Calculated properties

At the r²SCAN+SOC level, PdAg4Zn5 [P4/mmm] shows a mean atomic volume of 15.2 Å³ per atom.
At the TASK level, In8P5As3 [Cm] shows a calculated largest energy gap near the Fermi level of 1.242 eV and a calculated energy gap between occupied and unoccupied states of 1.242 eV.
According to SOGGA, InGa4AlP4Sb2 [Cm] has a formation energy from the elements of -0.17 eV/atom.
According to PET-MAD-S 1.6 (machine-learned potential), NaPdTl2F6 [I4/mmm] has a Voigt–Reuss–Hill shear modulus of 22.21 GPa, an E_VRH of 57.65 GPa, a single-crystal elastic constant C11 of 77.67 GPa, a single-crystal elastic constant C12 of 43.69 GPa, a single-crystal elastic constant C13 of 26.13 GPa and a single-crystal elastic constant C33 of 81.91 GPa.
At the r²SCAN+SOC level, the Ca2Pd6Ge3(10-10) surface [P-62m] (6.3 Å thick film) shows a work function Φ of 3.42 eV.
According to DFT (r2SCAN), the NiCuAl2(11-20) surface [R3m] (8.2 Å thick film) has a specific surface energy of 1.38 J/m2.
According to vdW-DF-C09, the PtAgCu5Al(11-20) surface [R3m] (10.4 Å thick film) (remark: doubtful: it includes the strain energy of another functional's geometry) has a specific surface energy of 1.89 J/m2.
At the rev-vdW-DF2 level, a scandium-on-yttrium substitution (ScY) in Y2Co3Ge [R-3m] (1/8 substitution) shows a density of electronic states g(E) within roughly 0.4 eV on either side of the Fermi level of 1.093 states/eV per atom.
According to DFT (r2SCAN), the (110) surface of MoIr3Al2 [P4/mmm] (10.2 Å film) has a specific surface energy of 2.69 J/m2.
According to r²SCAN+SOC, the (101) surface of Ba4SnP [P4/mmm] (18.2 Å film) (remark: doubtful: it includes the strain energy of another functional's geometry) has a specific surface energy of 0.36 J/m2.
At the DFT-PBEsol level, the LiUO3(11-20) surface [R3c] (8.1 Å thick film) shows a highest spin magnetic moment among all atomic sites of 0.869 μB.
According to DFT (LDA), a manganese-on-indium substitution (MnIn) in alpha′-Ag3In [Pm-3m] (1/8 substitution) (remark: doubtful: it includes the strain energy of another functional's geometry) has a substitution energy of 1.56 eV.
At the optPBE-vdW level, a neutral P vacancy (4-fold site) in BaCu2P2 [P4/nmm] (30-atom cell) (remark: doubtful: the average over energy may be far from the value at the Fermi level itself, and can even change the other way) shows a density of electronic states g(E) within roughly 0.4 eV on either side of the Fermi level of 0.366 states/eV per atom.
At the hybrid DFT (HSE06) level, Mg3Au2Ge4 [C2/m] shows a calculated band gap of 0.00 eV.
According to hybrid DFT (HSE06), the CoNi3(11-20) surface [P-6m2] (3.7 Å thick film) (remark: doubtful: it includes the strain energy of another functional's geometry) has a specific surface energy of 1.64 J/m2.
At the DFT-PBEsol level, a chromium-on-manganese substitution (CrMn) in full-Heusler MnRu2Sb (1/8 substitution) shows a substitution energy of 0.32 eV.
At the MACE-MPA-0 (machine-learned potential) level, Sn3Si5Ge8 [R3m] shows a formation energy from the elements of 0.08 eV/atom.
At the BEEF-vdW level, the Sc3Zr2Co2(001) surface [C2/m] (7.4 Å thick film) (remark: doubtful: it includes the strain energy of another functional's geometry) shows a specific surface energy of 1.50 J/m2.
According to DFT (LDA), a gallium-on-platinum substitution (GaPt) in Sc4PtAu2Zn [R-3m] (1/4 substitution) has a density of electronic states g(E) within roughly 0.4 eV on either side of the Fermi level of 0.809 states/eV per atom.
According to TM, AuAsTe [C2/m] (remark: doubtful: it includes the strain energy of another functional's geometry) has a formation energy from the elements of 0.09 eV/atom.
According to DFT-PBEsol, a bismuth-on-tellurium substitution (BiTe) (4-fold site) in Nb3Sb2Te5 [I-43m] (1/20 substitution) has a substitution energy of 1.31 eV.
At the r²SCAN+D4 level, a silver-on-magnesium substitution (AgMg) in KMg4Sb3 [P4/mmm] (1/16 substitution) (remark: doubtful) shows a total spin magnetic moment of the cell of 0.250 μB and a highest spin magnetic moment among all atomic sites of 0.059 μB.
At the SevenNet-l3i5+D3(BJ) (machine-learned potential) level, Mg3BeTe4 [P-43m] shows a maximum zone-centre phonon frequency ω_max of the modelled cell of 352.5 cm-1 and an enthalpy of mixing ΔH_mix from the F-43m end members BeTe and MgTe of 28.11 meV/atom.
At the hybrid DFT (HSE06) level, a cesium-on-potassium substitution (CsK) in KLa2TaO6 [R3] (1/4 substitution) shows a calculated largest energy gap near the Fermi level of 5.186 eV and a calculated energy gap between occupied and unoccupied states of 5.186 eV.